{"compound": "GeSn2N4", "space_group": "No. 122", "method": "LDA", "me* [mₑ]": 0.15}
{"compound": "GaAlAsSb", "space_group": "P3m1", "method": "r²SCAN", "me* [mₑ]": 0.17}
{"compound": "GaInScYN4", "space_group": "No. 10", "method": "WC", "me* [mₑ]": 0.44}
{"compound": "Zn6Cd2S6TeSe", "space_group": "No. 6", "method": "BLYP+D3", "me* [mₑ]": 0.13}
{"compound": "Sb4SeS3Te2", "space_group": "No. 6", "method": "r²SCAN+D4", "me* [mₑ]": 0.25}
{"compound": "delta-gallium monoselenide", "space_group": "No. 186", "expt.": "GaSe (phase not stated): electron mass = 1.6 m_e (along c, indirect-gap conduction band minimum)", "method": "GLLB-SC", "me* [mₑ]": 0.14}
{"compound": "AuLiI4", "space_group": "No. 14", "system": "free-standing 2D crystal, 1-layer-thick film", "method": "PBEsol+D3", "remark": "doubtful", "me* [mₑ]": 1.68}
{"compound": "Ga4AlSc3S12", "space_group": "No. 146", "method": "mBJ", "me* [mₑ]": 0.43}
{"compound": "Zr2Hf2Si3GeO16", "space_group": "No. 115", "method": "GGA-PBEsol", "me* [mₑ]": 1.48}
{"compound": "Na4B2O5", "space_group": "No. 15", "method": "LDA", "me* [mₑ]": 0.52}
{"compound": "BiSnSbTe4", "space_group": "No. 12", "method": "GGA-PBE", "me* [mₑ]": 0.12}
{"compound": "Al3As2Sb", "space_group": "No. 119", "method": "LDA", "remark": "doubtful", "me* [mₑ]": 0.35}
{"compound": "Be3ZnO4", "space_group": "Amm2", "method": "GGA-PBE", "me* [mₑ]": 0.46}
{"compound": "GeSb2Se2Te2", "space_group": "No. 160", "method": "LDA", "remark": "doubtful: the gap is so narrow that the bands may be inverted", "me* [mₑ]": 0.13}
{"compound": "ZrHf2S4Se2", "space_group": "No. 8", "method": "r²SCAN+D3(BJ)", "remark": "doubtful", "me* [mₑ]": 0.62}
{"compound": "tin(II) oxide", "space_group": "No. 31", "method": "GLLB-SC", "me* [mₑ]": 0.36}
{"compound": "In4Al2As5P", "space_group": "No. 1", "method": "GGA-PBE", "me* [mₑ]": 0.03}
{"compound": "ordered Mg0.25Zn0.75Se", "space_group": "No. 215", "method": "GGA-PBE", "me* [mₑ]": 0.12}
{"compound": "PtP2SnSe6", "space_group": "C2", "method": "GGA-PBE", "me* [mₑ]": 0.56}
{"compound": "W2MoS3Se3", "space_group": "Cm", "method": "PBE+D3(BJ)", "remark": "doubtful", "me* [mₑ]": 0.55}
{"compound": "In3TeSeS", "space_group": "No. 8", "system": "free-standing 2D crystal, 1-layer-thick film", "method": "LDA", "me* [mₑ]": 0.18}
{"compound": "ordered WS1.5Se0.5", "space_group": "No. 31", "system": "free-standing 2D crystal, 2 layers thick", "method": "LDA", "remark": "doubtful", "me* [mₑ]": 0.51}
{"compound": "ordered InSe0.5S0.5", "space_group": "No. 160", "system": "free-standing 2D crystal, 3 layers thick", "method": "rVV10", "me* [mₑ]": 0.15}
{"compound": "BiSbTe3", "space_group": "No. 11", "system": "free-standing 2D crystal, 2 layers thick", "method": "PBE+D3(BJ)", "me* [mₑ]": 0.09}